Calculated properties

Q: What does DFT (r2SCAN) give for orthorhombic RhPtGa3 (Immm, No. 71)?
A: The N_4d(EF) of Rh in states/(eV·Rh atom) is 0.33, the N_5d(EF) of Pt in states/(eV·Pt atom) is 0.16, the N_4s(EF) of Ga in states/(eV·Ga atom) is 0.060 and the N_4p(EF) of Ga in states/(eV·Ga atom) is 0.24.

Task: estimate the r2SCAN+rVV10 result for orthorhombic NaAg2Cl4 (Imma, No. 74).
Answer: N_4d(EF) of Ag in states/(eV·Ag atom) 0.70 and N_3p(EF) of Cl in states/(eV·Cl atom) 0.50

Task: estimate the r2SCAN+rVV10 result for AuGe3Te4 (Imm2).
Answer: N_5d(EF) of Au in states/(eV·Au atom) 0.24, N_4s(EF) of Ge in states/(eV·Ge atom) 0.083, N_4p(EF) of Ge in states/(eV·Ge atom) 0.15, N_5s(EF) of Te in states/(eV·Te atom) 0.015 and N_5p(EF) of Te in states/(eV·Te atom) 0.32

Task: estimate the DFT (r2SCAN) result for tetragonal Sc2MnSi2 (P4/mbm, No. 127).
Answer: N_3d(EF) of Sc in states/(eV·Sc atom) 0.58, N_3d(EF) of Mn in states/(eV·Mn atom) 0.37 and N_3p(EF) of Si in states/(eV·Si atom) 0.15

Q: What does DFT (r2SCAN) give for orthorhombic Y3Ga9Al2 (Immm, No. 71)?
A: The N_4d(EF) of Y in states/(eV·Y atom) is 0.33, the N_4s(EF) of Ga in states/(eV·Ga atom) is 0.063, the N_4p(EF) of Ga in states/(eV·Ga atom) is 0.14 and the N_3p(EF) of Al in states/(eV·Al atom) is 0.12.

Q: What does DFT (r2SCAN) give for orthorhombic YCoC2 (Amm2, No. 38)?
A: The N_4d(EF) of Y in states/(eV·Y atom) is 0.26, the N_3d(EF) of Co in states/(eV·Co atom) is 0.79 and the N_2p(EF) of C in states/(eV·C atom) is 0.13.

Q: What does DFT (r2SCAN) give for tetragonal Sc2ZrGa4 (I4/mmm, No. 139)?
A: The N_3d(EF) of Sc in states/(eV·Sc atom) is 0.90, the N_4d(EF) of Zr in states/(eV·Zr atom) is 1.56, the N_4s(EF) of Ga in states/(eV·Ga atom) is 0.014 and the N_4p(EF) of Ga in states/(eV·Ga atom) is 0.21.

Task: estimate the DFT (r2SCAN) result for tetragonal Sr2Au3Zn4Bi (P-4m2, No. 115).
Answer: N_4d(EF) of Sr in states/(eV·Sr atom) 0.61, N_5d(EF) of Au in states/(eV·Au atom) 0.048, N_3d(EF) of Zn in states/(eV·Zn atom) 0.005, N_6s(EF) of Bi in states/(eV·Bi atom) 0.029 and N_6p(EF) of Bi in states/(eV·Bi atom) 0.28

Q: What does DFT (r2SCAN) give for tetragonal Eu2RhAl4Ge2 (I4/mmm, No. 139)?
A: The N_5d(EF) of Eu in states/(eV·Eu atom) is 0.64, the N_4f(EF) of Eu in states/(eV·Eu atom) is 0.68, the N_4d(EF) of Rh in states/(eV·Rh atom) is 0.15, the N_3p(EF) of Al in states/(eV·Al atom) is 0.21, the N_4s(EF) of Ge in states/(eV·Ge atom) is 0.012 and the N_4p(EF) of Ge in states/(eV·Ge atom) is 0.26.

Task: estimate the r2SCAN+rVV10 result for monoclinic AuBi2Sb2 (C2/m, No. 12).
Answer: N_5d(EF) of Au in states/(eV·Au atom) 0.11, N_6s(EF) of Bi in states/(eV·Bi atom) 0.038, N_6p(EF) of Bi in states/(eV·Bi atom) 0.50, N_5s(EF) of Sb in states/(eV·Sb atom) 0.052 and N_5p(EF) of Sb in states/(eV·Sb atom) 0.48

Q: What does DFT (r2SCAN) give for Sc3InAl2 (P4/mmm)?
A: The N_3d(EF) of Sc in states/(eV·Sc atom) is 0.73, the N_5s(EF) of In in states/(eV·In atom) is 0.008, the N_5p(EF) of In in states/(eV·In atom) is 0.21 and the N_3p(EF) of Al in states/(eV·Al atom) is 0.13.

Q: What does r2SCAN+rVV10 give for monoclinic SnIrSe3 (P21/m, No. 11)?
A: The N_5s(EF) of Sn in states/(eV·Sn atom) is 0.23, the N_5p(EF) of Sn in states/(eV·Sn atom) is 0.21, the N_5d(EF) of Ir in states/(eV·Ir atom) is 0.34 and the N_4p(EF) of Se in states/(eV·Se atom) is 0.28.

Task: estimate the r2SCAN+rVV10 result for monoclinic Y4SnBiSe2 (P2/m, No. 10).
Answer: N_4d(EF) of Y in states/(eV·Y atom) 0.40, N_5s(EF) of Sn in states/(eV·Sn atom) 0.002, N_5p(EF) of Sn in states/(eV·Sn atom) 0.13, N_6s(EF) of Bi in states/(eV·Bi atom) 0.002, N_6p(EF) of Bi in states/(eV·Bi atom) 0.093 and N_4p(EF) of Se in states/(eV·Se atom) 0.050

Q: What does r2SCAN+rVV10 give for Yb2S3 (Ia-3)?
A: The N_5d(EF) of Yb in states/(eV·Yb atom) is 0.020, the N_4f(EF) of Yb in states/(eV·Yb atom) is 0.61 and the N_3p(EF) of S in states/(eV·S atom) is 0.17.

Task: estimate the DFT (r2SCAN) result for orthorhombic CuMnIrS4 (Imma, No. 74).
Answer: N_3d(EF) of Cu in states/(eV·Cu atom) 0.17, N_3d(EF) of Mn in states/(eV·Mn atom) 0.20, N_5d(EF) of Ir in states/(eV·Ir atom) 0.28 and N_3p(EF) of S in states/(eV·S atom) 0.17

Q: What does DFT (r2SCAN) give for tetragonal MgAu3Al2 (P4/mmm, No. 123)?
A: The N_5d(EF) of Au in states/(eV·Au atom) is 0.069 and the N_3p(EF) of Al in states/(eV·Al atom) is 0.24.